Simulation summary

crystal, space group, method, remark, undoped carriers of each sign (600 K) [per cm³], undoped carriers of each sign (900 K) [per cm³]
BaSiTe3, "P-1, No. 2", r2SCAN+SOC, "The undoped crystal's own electrons and holes change the coefficient by 10 μV/K or more up to 10¹⁸ per cm³ at 900 K, and the second set's often at heavier doping and lower temperature too. Those values hang on the gap, and on giving electrons and holes the same relaxation time. r2SCAN usually makes a gap too narrow. HSE06 gives these bands a gap of 1.43 eV", 3.6e+15, 2.7e+17